We ran PBE0-1/3+SOC on the barium strontium chloride Ba2SrCl6 in P-62m, #189 and found that its V/N is 27.8 A^3/atom. We ran Hartree-Fock on MgGeAs2 in I-42d and found that its V/N is 25.5 A^3/atom. We ran PET-MAD-S 1.6 (machine-learned potential) on Pb2SeTe in P3m1, #156 (pressurized to 0.5 GPa) and found that its V/N is 39.3 A^3/atom. When the rubidium potassium fluoride RbKF2 in Fm-3m, #225 is calculated with DFT-LDA, the V/N is 16.1 A^3/atom. We ran GFN1-xTB (tight binding) on Al4Ga4P3As4Sb in Pm, #6 and found that its V/N is 22.9 A^3/atom. We ran r2SCAN meta-GGA on the strontium iron iridium phosphide SrFeIrP2 in I-4m2, #119 and found that its V/N is 17.7 A^3/atom. When α-NaFeO2-type SrHfN2 is calculated with PET-MAD-S 1.6 (machine-learned potential), the V/N is 14.1 A^3/atom. We ran r2SCAN meta-GGA on Ba2Cu2HfSe5 in C2/m and found that its V/N is 25.1 A^3/atom. We ran HSE06 hybrid DFT on NbPt4 in I4/m and found that its V/N is 15.4 A^3/atom. When Sc4Au3Cd in R-3m (at 3 GPa) is calculated with MACE-MPA-0 (machine-learned potential), the V/N is 19.7 A^3/atom. When the magnesium zinc mercury oxide MgZnHgO3 in P2/m, #10 is calculated with HSE06 hybrid DFT, the V/N is 12.0 A^3/atom. We ran GGA-PBEsol on Ca2N2S in C2/c, #15 ([010] axis strained uniaxially by +1.6%) and found that its V/N is 17.0 A^3/atom. We ran GGA-PBEsol on Sn5SSe3Te in R3m, #160 ([0001] axis strained uniaxially by -1.5%) and found that its V/N is 26.5 A^3/atom. When BaPb3S4 in Cmmm is calculated with GGA-PBEsol, the V/N is 27.2 A^3/atom. We ran GGA-PBEsol on the lanthanum yttrium scandium oxide La5YSc2O12 in P1, #1 and found that its V/N is 15.7 A^3/atom. When L12 Ni3Ge in Pm-3m, #221 is calculated with r2SCAN-L, the V/N is 11.2 A^3/atom. When the zirconium vanadium bromide ZrVBr6 in P-31m, #162 (pressurized to 4.5 GPa) is calculated with r2SCAN+D3(BJ)-ATM, the V/N is 25.5 A^3/atom. When LiYNiSi in F-43m is calculated with GGA-PBEsol, the V/N is 14.6 A^3/atom. We ran r2SCAN meta-GGA on AlSiCN in P3m1, #156 (under biaxial strain of +1.2% in the (0001) plane) and found that its V/N is 10.6 A^3/atom. When the titanium platinum silicide Ti3Pt2Si in P4/mmm, #123 is calculated with DFT-LDA, the V/N is 14.3 A^3/atom. We ran HSE06 hybrid DFT on the Ca-La-Ir-Ru compound Ca4La4IrRu in I4/mmm, #139 (under biaxial strain of +1% in the (001) plane) and found that its V/N is 37.2 A^3/atom. We ran HSE06 hybrid DFT on the Mn-Fe-Ni compound Mn2FeNi in Pmm2, #25 (pressurized to 2 GPa) and found that its V/N is 10.0 A^3/atom. We ran r2SCAN+SOC on the vanadium phosphide V3P in Pm-3n, #223 and found that its V/N is 12.2 A^3/atom. We ran GGA-PBEsol on Ba2Mg2Se3S in Pmm2, #25 and found that its V/N is 27.0 A^3/atom.